DFT results

When the band of the Si-O stretch of OH bonded to Hf and Si (mixed with the motion of the slab's own bonds; one mode per cell) at the reacting site after the step O-HfCl3* + N2H4 → O-HfCl2(NHNH2)* + HCl (earlier: HfCl4 binds at O-H and loses Cl as HCl) on (101) surface of α-cristobalite SiO$_{2}$ with 4.9 Q³ silanols/nm² (A$_{cell}$ = 1.6 nm²) is calculated with r2SCAN+rVV10 (remark: the product may have lower forms), the mean length of the stretching bonds is 1.670 Å, the Cartesian force constant between the bond's two atoms (along the bond) is 19.5 eV/Å² and the share of the named motion in the band is 64 %.
When the reaction Al(N(CH3)2)2* + CoCl2* → Al(N(CH3)2)2Cl* + CoCl* on Al/Co-terminated CoAl(110) is calculated with harmonic transition-state theory on RPBE//rev-vdW-DF2 (remark: a lower minimum lies just before the saddle), the log10 of the forward rate constant in s⁻¹ (200 °C, per site at unit coverages) is 8.6, the log10 of the forward rate constant in s⁻¹ (300 °C, per site at unit coverages) is 9.4 and the log10 of the forward rate constant in s⁻¹ (400 °C, per site at unit coverages) is 9.9.
We ran r2SCAN+rVV10 on a single Ni adatom on one layer of pseudomorphic Ni on Ru(0001) (remark: this method missed its lab check on metal adatoms; it's partly embedded in the top layer; the program warned about an electronic state; the added element's arrangement is assumed) and found that its adsorption energy from the free atom (negative if bound) is -3.821 eV.
We ran rev-vdW-DF2//r2SCAN+rVV10 on the etch step *ZrF5 + *O + HF(g) + HF(g) → *ZrF5-F + *O-H + HF(g) (HF splitting its H-F bond over ZrF5 and O, with a second HF as the proton's relay) on fluorinated monoclinic ZrO2(-111), with 18.0 F per nm² (1.33 nm² cell) (remark: not checked against measurements; a higher saddle may lie on the way; other bonds change too; the barrier may be largely the molecule's release from another site; the product isn't quite the equation's; the saddle covers only a later part of the step; the saddle covers only part of the step; the surface is metastable, as it has a lower form) and found that its reverse barrier (from the adsorbed products) is 0.72 eV.
When an adlayer of SiH on Si-terminated NiSi2(111) (1.15 nm² cell) is calculated with rev-vdW-DF2 (remark: not checked against measurements), the mean formation energy per adsorbate (0.9 per nm², against SiH4(g) and H2(g)) is -0.13 eV, the mean formation energy per adsorbate (5.2 per nm², against SiH4(g) and H2(g)) is -0.48 eV and the mean formation energy per adsorbate (9.5 per nm², against SiH4(g) and H2(g)) is -0.25 eV.
When loss of I⁻ from gaseous YI$_{3}$⁻ to give YI$_{2}$ is calculated with ωB97M-V//ωB97X-D3(BJ) (remark: not checked against measurements), the dissociation energy at 0 K is 2.76 eV.
When rock salt ZnO with uncompensated vacancies on 6.25% of the O sites (supercell of Zn$_{48}$O$_{45}$, σ$_{ij}$ = 0 for all components) is calculated with LDA (remark: not checked against measurements; an electronic state is unsure), the lattice constant a is 4.203 Å.
We ran HSE06 on the $\mathrm{Vac_{Al}}$–$\mathrm{Si_{Al}}$ center in sapphire (Al$_{2}$O$_{3}$) (charge 0, spin 1, about C1 symmetry, nucleus: Al with 6 O at 1.82 to 1.99 Å, 1.94 Å from the atom with the most spin) (remark: the isotropic part lacks core polarization) and found that its principal ²⁷Al hyperfine value (smallest in size) is -10.1 MHz, its principal ²⁷Al hyperfine value (middle in size) is -12.0 MHz and its principal ²⁷Al hyperfine value (largest in size) is -12.0 MHz.